Calculated properties

* As$_{2}$LaNi (space group P4/nmm), (1 1 2) surface plane, spin polarisation off: r2SCAN+rVV10 surface energy 1.09 J/m2